Relaxed structures from a DFT study of these cases, among others:
- the reaction NH2(surface) + HBr(g) → Br(surface) + NH3(g) on β-Si3N4(0001) with 6.0 NH2 and 6.0 NH per nm², after replacing 0.7 NH2 per nm² by Br
- the reaction NH2(surface) + 1/2 Br2(g) → Br(surface) + 1/2 N2(g) + H2(g) on β-Si3N4(0001) with 6.0 NH2 and 6.0 NH per nm², after replacing 0.7 NH2 per nm² by Br
- the reaction NH2(surface) + HBr(g) → Br(surface) + NH3(g) on β-Si3N4(0001) with 6.0 NH2 and 6.0 NH per nm², after replacing 2.0 NH2 per nm² by Br
- the reaction NH2(surface) + 1/2 Br2(g) → Br(surface) + 1/2 N2(g) + H2(g) on β-Si3N4(0001) with 6.0 NH2 and 6.0 NH per nm², after replacing 2.0 NH2 per nm² by Br
- the reaction NH2(surface) + HBr(g) → Br(surface) + NH3(g) on β-Si3N4(0001) with 6.0 NH2 and 6.0 NH per nm², after replacing 4.0 NH2 per nm² by Br
- the reaction NH2(surface) + 1/2 Br2(g) → Br(surface) + 1/2 N2(g) + H2(g) on β-Si3N4(0001) with 6.0 NH2 and 6.0 NH per nm², after replacing 4.0 NH2 per nm² by Br
- the reaction NH2(surface) + HBr(g) → Br(surface) + NH3(g) on β-Si3N4(0001) with 6.0 NH2 and 6.0 NH per nm², after replacing 6.0 NH2 per nm² by Br
- the reaction NH2(surface) + 1/2 Br2(g) → Br(surface) + 1/2 N2(g) + H2(g) on β-Si3N4(0001) with 6.0 NH2 and 6.0 NH per nm², after replacing 6.0 NH2 per nm² by Br

They can include metastable forms and reference structures, such as a clean host or a free molecule. Learned potentials proposed many of the starting structures, and made any amorphous part.

The surface at one coverage (BrH43N68Si45), relaxed in r2SCAN+rVV10 with the first 60 atoms held:
157
Lattice="13.1581 0 0 -6.5791 11.3953 0 0 0 29" pbc="T T F"
H 10.907 0.976 2
H 6.859 1.361 2
H 1.971 1.461 2
H 4.328 4.775 2
H 0.28 5.159 2
H 8.55 5.26 2
H -2.251 8.573 2
H 6.859 8.958 2
H 1.971 9.058 2
H 4.546 1.866 2.36
H -0.657 2.727 2.36
H 9.269 3.005 2.359
H -2.033 5.664 2.36
H 5.922 6.525 2.36
H 2.689 6.803 2.359
H 4.546 9.463 2.36
H -0.657 10.323 2.36
H -3.89 10.602 2.359
N 8.772 0 3.197
Si 10.487 0.212 3.197
Si 7.731 1.379 3.197
Si 1.52 2.207 3.197
N -0.203 2.392 3.197
N 4.609 2.426 3.197
N 8.752 2.779 3.197
N 2.193 3.798 3.197
Si 3.908 4.011 3.197
Si 1.152 5.177 3.197
Si 8.099 6.006 3.197
N -1.97 6.225 3.197
N 6.376 6.191 3.197
N 2.173 6.577 3.197
N -4.386 7.597 3.197
Si -2.672 7.809 3.197
Si 7.731 8.975 3.197
Si 1.52 9.804 3.197
N -0.203 9.989 3.197
N 4.609 10.023 3.197
N -4.406 10.375 3.197
N 4.386 0 4.649
N 10.985 1.02 4.649
N 1.97 1.372 4.649
N 6.783 1.406 4.649
Si 5.059 1.591 4.649
Si -1.152 2.42 4.649
Si 9.251 3.586 4.649
N -2.193 3.799 4.649
N 4.406 4.818 4.649
N 0.203 5.205 4.649
N 8.549 5.171 4.649
Si -1.52 5.389 4.649
Si 5.427 6.218 4.649
Si 2.672 7.384 4.649
N 4.386 7.597 4.649
N -2.173 8.617 4.649
N 1.97 8.969 4.649
N 6.782 9.003 4.649
Si 5.059 9.188 4.649
Si -1.152 10.017 4.649
Si -3.908 11.183 4.649
Si 10.489 0.201 6.098
Si 7.736 1.389 6.101
Si 1.509 2.208 6.102
N -0.219 2.385 6.094
N 4.619 2.413 6.095
N 8.761 2.79 6.096
N 2.193 3.799 6.129
Si 3.914 3.999 6.102
Si 1.159 5.188 6.103
Si 8.085 6.008 6.102
N -1.962 6.21 6.095
N 6.36 6.191 6.095
N 2.182 6.589 6.093
N -4.386 7.597 6.13
Si -2.665 7.796 6.102
Si 7.74 8.987 6.102
Si 1.504 9.802 6.101
N -0.22 9.988 6.096
N 4.62 10.013 6.098
N -4.399 10.39 6.094
N 2.192 11.394 6.126
N 4.387 -0.001 7.648
N 10.982 1.008 7.566
N 1.966 1.381 7.552
N 6.793 1.417 7.553
Si 5.072 1.588 7.557
Si -1.155 2.415 7.557
Si 9.248 3.606 7.553
N -2.193 3.799 7.648
N 4.412 4.8 7.556
N 0.217 5.216 7.556
N 8.533 5.178 7.556
Si -1.5 5.386 7.558
Si 5.416 6.204 7.556
Si 2.665 7.395 7.557
N 4.386 7.596 7.649
N -2.171 8.598 7.556
N 1.951 8.969 7.553
N 6.798 9.014 7.557
Si 5.082 9.177 7.553
Si -1.166 10.003 7.557
Si -3.911 11.2 7.556
N -0.143 2.413 8.917
N 4.57 2.453 8.943
N 8.744 2.724 8.929
N 6.422 6.218 8.937
N -2.014 6.255 8.936
N 2.168 6.522 8.937
N -0.162 10.005 8.94
N 4.567 10.043 8.942
N -4.409 10.324 8.934
Si 10.449 0.188 8.981
Si 7.715 1.362 9.017
Si 1.543 2.205 9.019
Si 3.9 4.026 9.023
Si 1.141 5.154 9.025
Si 8.116 6.009 9.02
Si -2.682 7.825 9.023
Si 7.724 8.961 9.024
Si 1.529 9.79 9.018
N 2.182 11.388 9.141
N 2.198 3.796 9.182
N -4.386 7.596 9.186
H 4.151 1.821 9.624
H -2.385 5.619 9.639
H 2.917 6.488 9.627
H 6.078 6.889 9.622
H 4.17 9.412 9.637
H -3.669 10.307 9.634
H -0.501 10.672 9.631
H 9.398 2.829 9.697
H -0.535 2.946 9.687
N 6.743 1.282 10.437
N 2.102 1.377 10.429
N 4.338 4.93 10.428
N 0.15 5.098 10.435
N 8.658 5.174 10.436
N -2.243 8.721 10.432
N 6.725 8.895 10.432
N 2.113 8.99 10.427
H 1.727 0.452 10.585
H 6.065 2.015 10.585
H 8.252 4.27 10.631
H 5.315 5.137 10.571
H -0.485 5.864 10.602
H 1.806 8.047 10.613
H -1.265 8.921 10.581
H 6.099 9.67 10.604
Br 11.02 1.092 11.01
H 7.253 1.064 11.282
H 2.027 1.932 11.271
H 3.893 4.626 11.282
H 0.624 4.817 11.281
H 8.663 5.747 11.269
H -2.696 8.424 11.284
H 7.22 8.64 11.276
H 2.148 9.554 11.265

The surface at one coverage (Br3H39N66Si45), relaxed in r2SCAN+rVV10 with the first 60 atoms held:
153
Lattice="13.1581 0 0 -6.5791 11.3953 0 0 0 29" pbc="T T F"
H 10.907 0.976 2
H 6.859 1.361 2
H 1.971 1.461 2
H 4.328 4.775 2
H 0.28 5.159 2
H 8.55 5.26 2
H -2.251 8.573 2
H 6.859 8.958 2
H 1.971 9.058 2
H 4.546 1.866 2.36
H -0.657 2.727 2.36
H 9.269 3.005 2.359
H -2.033 5.664 2.36
H 5.922 6.525 2.36
H 2.689 6.803 2.359
H 4.546 9.463 2.36
H -0.657 10.323 2.36
H -3.89 10.602 2.359
N 8.772 0 3.197
Si 10.487 0.212 3.197
Si 7.731 1.379 3.197
Si 1.52 2.207 3.197
N -0.203 2.392 3.197
N 4.609 2.426 3.197
N 8.752 2.779 3.197
N 2.193 3.798 3.197
Si 3.908 4.011 3.197
Si 1.152 5.177 3.197
Si 8.099 6.006 3.197
N -1.97 6.225 3.197
N 6.376 6.191 3.197
N 2.173 6.577 3.197
N -4.386 7.597 3.197
Si -2.672 7.809 3.197
Si 7.731 8.975 3.197
Si 1.52 9.804 3.197
N -0.203 9.989 3.197
N 4.609 10.023 3.197
N -4.406 10.375 3.197
N 4.386 0 4.649
N 10.985 1.02 4.649
N 1.97 1.372 4.649
N 6.783 1.406 4.649
Si 5.059 1.591 4.649
Si -1.152 2.42 4.649
Si 9.251 3.586 4.649
N -2.193 3.799 4.649
N 4.406 4.818 4.649
N 0.203 5.205 4.649
N 8.549 5.171 4.649
Si -1.52 5.389 4.649
Si 5.427 6.218 4.649
Si 2.672 7.384 4.649
N 4.386 7.597 4.649
N -2.173 8.617 4.649
N 1.97 8.969 4.649
N 6.782 9.003 4.649
Si 5.059 9.188 4.649
Si -1.152 10.017 4.649
Si -3.908 11.183 4.649
N 8.77 0 6.12
Si 10.49 0.206 6.1
Si 7.738 1.393 6.102
Si 1.504 2.206 6.102
N -0.22 2.389 6.094
N 4.616 2.415 6.096
N 8.758 2.794 6.094
N 2.194 3.796 6.12
Si 3.909 3.999 6.099
Si 1.156 5.183 6.1
Si 8.091 6.006 6.1
N -1.959 6.212 6.094
N 6.362 6.188 6.097
N 2.178 6.59 6.097
N -4.384 7.599 6.12
Si -2.662 7.796 6.102
Si 7.74 8.983 6.099
Si 1.509 9.808 6.099
N -0.216 9.988 6.096
N 4.618 10.013 6.097
N -4.4 10.387 6.096
N 10.97 1.019 7.545
N 0.212 5.192 7.545
N 8.555 5.184 7.545
N 1.948 1.371 7.553
N 6.792 1.426 7.553
Si 5.078 1.587 7.555
Si -1.167 2.409 7.555
Si 9.248 3.605 7.555
N -2.193 3.799 7.647
N 4.4 4.808 7.566
Si -1.502 5.382 7.555
Si 5.421 6.212 7.558
Si 2.669 7.393 7.558
N 4.386 7.597 7.641
N -2.161 8.599 7.553
N 1.964 8.979 7.566
N 6.794 9.003 7.566
Si 5.068 9.185 7.558
Si -1.165 10.003 7.555
Si -3.913 11.201 7.555
N 4.386 0 7.65
N -0.171 2.39 8.941
N 4.567 2.454 8.941
N 8.734 2.752 8.941
N 6.446 6.212 8.912
N -1.983 6.255 8.941
N 2.156 6.505 8.912
N -0.158 10.014 8.941
N 4.555 10.073 8.912
N -4.407 10.324 8.941
Si 10.478 0.246 9.017
Si 7.711 1.389 9.024
Si 1.52 2.185 9.025
Si 3.856 3.992 8.984
Si 1.127 5.153 9.017
Si 8.132 5.996 9.017
Si -2.652 7.821 9.025
Si 7.773 8.94 8.983
Si 1.529 9.858 8.984
N 8.768 0.028 9.131
N 2.171 3.781 9.131
N -4.36 7.587 9.132
H 4.189 1.822 9.646
H 9.466 2.734 9.65
H -0.521 3.035 9.648
H -3.671 10.31 9.645
H -0.514 10.66 9.645
H -2.36 5.629 9.651
H 5.988 6.49 9.77
H 2.626 6.763 9.77
H 4.549 9.54 9.771
N 10.89 1.115 10.444
N 6.73 1.283 10.435
N 2.102 1.388 10.435
N 0.17 5.074 10.444
N 8.678 5.207 10.445
N -2.253 8.723 10.435
H 11.872 1.261 10.625
H 8.31 4.286 10.632
H -0.441 5.856 10.633
H 1.744 0.473 10.666
H 6.119 2.052 10.666
H -1.282 8.874 10.663
Br 4.425 4.892 11.006
Br 2.023 8.916 11.007
Br 6.71 8.983 11.006
H 10.425 0.765 11.271
H 7.205 0.933 11.255
H 2.169 1.974 11.256
H 0.705 4.836 11.269
H 8.612 5.789 11.27
H -2.792 8.489 11.257

The surface at one coverage (Br6H33N63Si45), relaxed in r2SCAN+rVV10 with the first 60 atoms held:
147
Lattice="13.1581 0 0 -6.5791 11.3953 0 0 0 29" pbc="T T F"
H 10.907 0.976 2
H 6.859 1.361 2
H 1.971 1.461 2
H 4.328 4.775 2
H 0.28 5.159 2
H 8.55 5.26 2
H -2.251 8.573 2
H 6.859 8.958 2
H 1.971 9.058 2
H 4.546 1.866 2.36
H -0.657 2.727 2.36
H 9.269 3.005 2.359
H -2.033 5.664 2.36
H 5.922 6.525 2.36
H 2.689 6.803 2.359
H 4.546 9.463 2.36
H -0.657 10.323 2.36
H -3.89 10.602 2.359
N 8.772 0 3.197
Si 10.487 0.212 3.197
Si 7.731 1.379 3.197
Si 1.52 2.207 3.197
N -0.203 2.392 3.197
N 4.609 2.426 3.197
N 8.752 2.779 3.197
N 2.193 3.798 3.197
Si 3.908 4.011 3.197
Si 1.152 5.177 3.197
Si 8.099 6.006 3.197
N -1.97 6.225 3.197
N 6.376 6.191 3.197
N 2.173 6.577 3.197
N -4.386 7.597 3.197
Si -2.672 7.809 3.197
Si 7.731 8.975 3.197
Si 1.52 9.804 3.197
N -0.203 9.989 3.197
N 4.609 10.023 3.197
N -4.406 10.375 3.197
N 4.386 0 4.649
N 10.985 1.02 4.649
N 1.97 1.372 4.649
N 6.783 1.406 4.649
Si 5.059 1.591 4.649
Si -1.152 2.42 4.649
Si 9.251 3.586 4.649
N -2.193 3.799 4.649
N 4.406 4.818 4.649
N 0.203 5.205 4.649
N 8.549 5.171 4.649
Si -1.52 5.389 4.649
Si 5.427 6.218 4.649
Si 2.672 7.384 4.649
N 4.386 7.597 4.649
N -2.173 8.617 4.649
N 1.97 8.969 4.649
N 6.782 9.003 4.649
Si 5.059 9.188 4.649
Si -1.152 10.017 4.649
Si -3.908 11.183 4.649
N 8.771 0.003 6.111
Si 10.492 0.205 6.1
Si 7.738 1.389 6.1
Si 1.507 2.208 6.1
N -0.216 2.389 6.095
N 4.616 2.417 6.099
N 8.756 2.791 6.095
N 2.191 3.795 6.11
Si 3.906 4.004 6.098
Si 1.156 5.185 6.1
Si 8.09 6.005 6.1
N -1.961 6.216 6.095
N 6.363 6.185 6.094
N 2.175 6.591 6.094
N -4.383 7.597 6.111
Si -2.666 7.798 6.1
Si 7.737 8.978 6.098
Si 1.515 9.809 6.098
N -0.215 9.987 6.099
N 4.62 10.014 6.094
N -4.401 10.386 6.099
N 10.977 1.02 7.541
N 0.208 5.198 7.541
N 8.553 5.177 7.541
N 1.959 1.374 7.565
N 6.789 1.415 7.565
Si 5.068 1.592 7.561
Si -1.168 2.408 7.552
Si 9.249 3.606 7.552
N -2.193 3.799 7.644
N 4.38 4.824 7.553
Si -1.501 5.381 7.552
Si 5.417 6.212 7.553
Si 2.671 7.396 7.553
N 4.386 7.597 7.636
N -2.169 8.606 7.565
N 1.988 8.989 7.553
N 6.79 8.978 7.553
Si 5.07 9.183 7.554
Si -1.155 10.009 7.561
Si -3.912 11.19 7.561
N 4.386 0 7.652
N -0.174 2.393 8.944
N 4.554 2.482 8.922
N 8.738 2.752 8.944
N 6.436 6.185 8.909
N -1.984 6.251 8.944
N 2.138 6.528 8.909
N -0.127 10.008 8.922
N 4.584 10.078 8.909
N -4.427 10.3 8.922
Si 10.507 0.245 9.021
Si 7.76 1.372 8.993
Si 1.511 2.235 8.993
Si 3.856 4.022 8.989
Si 1.114 5.178 9.02
Si 8.117 5.972 9.021
Si -2.691 7.788 8.994
Si 7.747 8.925 8.989
Si 1.555 9.843 8.989
N 8.795 0.02 9.086
N 2.165 3.808 9.086
N 8.779 7.567 9.086
H 9.45 2.769 9.672
H -0.543 3.003 9.671
H -2.321 5.626 9.674
H 4.532 1.948 9.782
H 5.976 6.448 9.772
H 2.596 6.795 9.772
H 4.591 9.55 9.773
H -0.578 10.3 9.781
H -3.949 10.545 9.781
N 10.889 1.11 10.451
N 0.173 5.076 10.451
N 8.675 5.209 10.451
H 11.86 1.191 10.716
H 8.257 4.329 10.719
H -0.377 5.879 10.72
Br 2.037 1.315 10.992
Br 6.698 1.375 10.991
Br 4.381 4.93 10.989
Br -2.157 8.704 10.992
Br 2.078 8.935 10.99
Br 6.699 8.925 10.989
H 10.329 0.833 11.248
H 0.694 4.726 11.246
H 8.717 5.834 11.247

The surface at one coverage (Br9H27N60Si45), relaxed in r2SCAN+rVV10 with the first 60 atoms held:
141
Lattice="13.1581 0 0 -6.5791 11.3953 0 0 0 29" pbc="T T F"
H 10.907 0.976 2
H 6.859 1.361 2
H 1.971 1.461 2
H 4.328 4.775 2
H 0.28 5.159 2
H 8.55 5.26 2
H -2.251 8.573 2
H 6.859 8.958 2
H 1.971 9.058 2
H 4.546 1.866 2.36
H -0.657 2.727 2.36
H 9.269 3.005 2.359
H -2.033 5.664 2.36
H 5.922 6.525 2.36
H 2.689 6.803 2.359
H 4.546 9.463 2.36
H -0.657 10.323 2.36
H -3.89 10.602 2.359
N 8.772 0 3.197
Si 10.487 0.212 3.197
Si 7.731 1.379 3.197
Si 1.52 2.207 3.197
N -0.203 2.392 3.197
N 4.609 2.426 3.197
N 8.752 2.779 3.197
N 2.193 3.798 3.197
Si 3.908 4.011 3.197
Si 1.152 5.177 3.197
Si 8.099 6.006 3.197
N -1.97 6.225 3.197
N 6.376 6.191 3.197
N 2.173 6.577 3.197
N -4.386 7.597 3.197
Si -2.672 7.809 3.197
Si 7.731 8.975 3.197
Si 1.52 9.804 3.197
N -0.203 9.989 3.197
N 4.609 10.023 3.197
N -4.406 10.375 3.197
N 4.386 0 4.649
N 10.985 1.02 4.649
N 1.97 1.372 4.649
N 6.783 1.406 4.649
Si 5.059 1.591 4.649
Si -1.152 2.42 4.649
Si 9.251 3.586 4.649
N -2.193 3.799 4.649
N 4.406 4.818 4.649
N 0.203 5.205 4.649
N 8.549 5.171 4.649
Si -1.52 5.389 4.649
Si 5.427 6.218 4.649
Si 2.672 7.384 4.649
N 4.386 7.597 4.649
N -2.173 8.617 4.649
N 1.97 8.969 4.649
N 6.782 9.003 4.649
Si 5.059 9.188 4.649
Si -1.152 10.017 4.649
Si -3.908 11.183 4.649
N 8.772 0 6.104
Si 10.488 0.206 6.099
Si 7.735 1.383 6.099
Si 1.514 2.209 6.099
N -0.213 2.388 6.096
N 4.618 2.419 6.096
N 8.754 2.789 6.096
N 2.193 3.798 6.103
Si 3.909 4.005 6.099
Si 1.156 5.182 6.099
Si 8.093 6.008 6.099
N -1.961 6.218 6.096
N 6.366 6.186 6.096
N 2.175 6.588 6.096
N -4.386 7.597 6.104
Si -2.67 7.803 6.099
Si 7.736 8.98 6.099
Si 1.514 9.806 6.099
N -0.214 9.985 6.096
N 4.618 10.016 6.096
N -4.404 10.386 6.096
N 4.386 0 7.644
N 10.97 1.027 7.552
N 1.983 1.382 7.552
N 6.784 1.39 7.552
Si 5.068 1.588 7.555
Si -1.159 2.414 7.555
Si 9.249 3.596 7.555
N -2.193 3.798 7.644
N 4.391 4.825 7.552
N 0.205 5.188 7.552
N 8.562 5.18 7.552
Si -1.511 5.386 7.555
Si 5.42 6.212 7.555
Si 2.67 7.394 7.555
N 4.386 7.597 7.644
N -2.188 8.623 7.552
N 1.983 8.979 7.552
N 6.784 8.987 7.552
Si 5.068 9.184 7.555
Si -1.159 10.011 7.555
Si -3.909 11.192 7.555
N -0.141 2.393 8.919
N 4.578 2.48 8.919
N 8.722 2.724 8.919
N 6.438 6.191 8.919
N -2.001 6.278 8.919
N 2.143 6.523 8.919
N -0.141 9.99 8.919
N 4.578 10.076 8.919
N -4.436 10.321 8.919
N 8.772 0 9.047
Si 10.467 0.22 8.995
Si 7.735 1.357 8.995
Si 1.537 2.221 8.995
N 2.193 3.798 9.047
Si 3.888 4.019 8.995
Si 1.156 5.155 8.995
Si 8.116 6.019 8.995
N -4.386 7.597 9.047
Si -2.691 7.817 8.995
Si 7.735 8.954 8.995
Si 1.537 9.818 8.995
H 4.577 1.951 9.783
H -0.597 2.665 9.782
H 9.185 2.984 9.782
H -2.002 5.749 9.783
H 5.982 6.463 9.782
H 2.606 6.782 9.782
H 4.576 9.548 9.783
H -0.597 10.261 9.782
H -3.973 10.58 9.782
Br 10.972 1.124 10.983
Br 2.067 1.331 10.983
Br 6.699 1.342 10.983
Br 4.393 4.923 10.983
Br 0.12 5.141 10.983
Br 8.646 5.13 10.983
Br -2.186 8.721 10.983
Br 2.067 8.928 10.983
Br 6.699 8.939 10.983
